We ran DFT (PBEsol) on GaGe2Sb [I-42d] and found that its density of states within about 0.2 eV of the Fermi level is 0.037 states/eV per atom, its shear modulus (Hill average) is 34.20 GPa, its Young's modulus (Hill average) is 85.20 GPa, its elastic constant C11 is 87.94 GPa, its elastic constant C12 is 40.54 GPa and its elastic constant C13 is 38.99 GPa.

We ran r²SCAN+D3(BJ) on LiAlS2O8 [C2/m] (remark: without LO-TO splitting) and found that its top optical phonon is 1337 cm⁻¹.